HSE03+SOC predicts that a (1 0 0) slab of Pd2AuGa2 [P4/mbm] (10.7 Å thick film) (remark: doubtful) has an electronic density of states near the Fermi level (within about 0.2 eV) of 0.397 states/eV per atom.
r2SCAN+D3(BJ) predicts that a (10-10) slab of Sc4RhPd2Ag [R-3m] (5.3 Å thick film) has an electronic density of states near the Fermi level (within about 0.2 eV) of 0.733 states/eV per atom.
BEEF-vdW gives a (10-10) slab of Pd2Sn [P-62m] (19.2 Å thick film) an electronic density of states near the Fermi level (within about 0.2 eV) of 0.314 states/eV per atom.
DFT-PBEsol predicts that a (010) film of Nb3Pd (about 9 Å thick ({110} on the underlying cubic axes), with V for the outermost Nb) has an electronic density of states near the Fermi level (within about 0.2 eV) of 1.204 states/eV per atom and a spin polarization ratio near the Fermi energy of -0.27 %.
DFT-r2SCAN predicts that a (1 0 0) slab of SrTaIr [P4/nmm] (11.3 Å thick film) has an electronic density of states near the Fermi level (within about 0.2 eV) of 0.947 states/eV per atom.
DFT-r2SCAN gives a (1 0 0) slab of Mn2Fe5Co [I4mm] (5.9 Å thick film) an electronic density of states near the Fermi level (within about 0.2 eV) of 0.756 states/eV per atom, a spin polarization ratio near the Fermi energy of -60.37 % and a largest local magnetic moment (spin contribution) of 3.926 Bohr magnetons.
HISS gives a (11-20) slab of Co3Zn [R-3m] (5.0 Å thick film) (remark: doubtful: the run may have ended in a false, metastable or unconverged electronic or spin state) an electronic density of states near the Fermi level (within about 0.2 eV) of 0.205 states/eV per atom, a spin polarization ratio near the Fermi energy of 30.56 % and a largest local magnetic moment (spin contribution) of 2.312 Bohr magnetons.
HSEsol gives a (1 0 0) slab of Y3AsS2 [Immm] (5.9 Å thick film) an electronic density of states near the Fermi level (within about 0.2 eV) of 0.276 states/eV per atom.
rMS-RPBEl gives a (1 0 0) slab of RuIr5 [Cmmm] (7.6 Å thick film) an electronic density of states near the Fermi level (within about 0.2 eV) of 1.340 states/eV per atom.
DFT-PBEsol gives MnPd4Cu4 [I4/mmm] an electronic density of states near the Fermi level (within about 0.2 eV) of 0.418 states/eV per atom, a spin polarization ratio near the Fermi energy of -3.06 %, a G_VRH of 65.05 GPa, an E_VRH of 173.9 GPa, a stiffness matrix element C11 of 287.9 GPa and a stiffness matrix element C12 of 95.18 GPa.
DFT-r2SCAN predicts that a (10-10) slab of Ba2Al [P-62m] (22.7 Å thick film) has an electronic density of states near the Fermi level (within about 0.2 eV) of 1.040 states/eV per atom.
DFT-PBEsol predicts that a (110) thin film of Hf2NbGa (roughly 7 Å in thickness, outermost Ga sites occupied by Al) has an electronic density of states near the Fermi level (within about 0.2 eV) of 1.060 states/eV per atom.
MS0 predicts that V3Mo2Ru [P4/mmm] has an electronic density of states near the Fermi level (within about 0.2 eV) of 0.636 states/eV per atom.
DFT-HSE06 gives a (10-10) slab of ε-Fe3Ge (4.4 Å thick film) an electronic density of states near the Fermi level (within about 0.2 eV) of 0.362 states/eV per atom, a spin polarization ratio near the Fermi energy of -39.97 % and a largest local magnetic moment (spin contribution) of 2.966 Bohr magnetons.
DFT-r2SCAN predicts that a (010) thin film of Pt5In (roughly 12 Å in thickness, outermost Pt sites occupied by Ag) has an electronic density of states near the Fermi level (within about 0.2 eV) of 0.502 states/eV per atom.
DFT-PBEsol gives Ti2Mo2Rh [I4/mmm] an electronic density of states near the Fermi level (within about 0.2 eV) of 0.452 states/eV per atom, a G_VRH of 98.78 GPa, an E_VRH of 257.5 GPa, a stiffness matrix element C11 of 369.6 GPa, a stiffness matrix element C12 of 156.1 GPa and a stiffness matrix element C13 of 135.3 GPa.
MVS gives RhPd8 [I4/mmm] an electronic density of states near the Fermi level (within about 0.2 eV) of 2.246 states/eV per atom.
optPBE-vdW gives the (001) surface of Pt2Pd2Ni5 [C2/m] (11.0 Å film) an electronic density of states near the Fermi level (within about 0.2 eV) of 1.542 states/eV per atom, a spin polarization ratio near the Fermi energy of -66.61 % and a largest local magnetic moment (spin contribution) of 0.777 Bohr magnetons.
DFT-r2SCAN predicts that a (001) thin film of Pt2Cu (roughly 11 Å in thickness, outermost Pt sites occupied by Ni) has an electronic density of states near the Fermi level (within about 0.2 eV) of 1.038 states/eV per atom, a spin polarization ratio near the Fermi energy of -46.29 % and a largest local magnetic moment (spin contribution) of 0.998 Bohr magnetons.
TM gives a (1 1 0) slab of PdNiSb [F-43m] (8.3 Å thick film) an electronic density of states near the Fermi level (within about 0.2 eV) of 0.762 states/eV per atom.
DFT-HSE06 gives Zr2RuGe2 [P4/mbm] an electronic density of states near the Fermi level (within about 0.2 eV) of 0.248 states/eV per atom.
HSE12 gives a (11-20) slab of ScVB4 [P6/mmm] (4.5 Å thick film) an electronic density of states near the Fermi level (within about 0.2 eV) of 0.272 states/eV per atom.
DFT-HSE06 gives Y6MnAs2 [P-62m] an electronic density of states near the Fermi level (within about 0.2 eV) of 0.260 states/eV per atom, a spin polarization ratio near the Fermi energy of 26.10 % and a largest local magnetic moment (spin contribution) of 4.150 Bohr magnetons.
DFT-HSE06 predicts that CaCu2Al [R-3m] has an electronic density of states near the Fermi level (within about 0.2 eV) of 0.352 states/eV per atom and a mean Fermi speed of 8.863 10⁵ m/s.